Simulation summary

DFT-r2SCAN run on ordered AuGa0.25Al0.75 [P4/mmm] finished: N(E) within ~0.2 eV of E_F = 0.323 states/eV per atom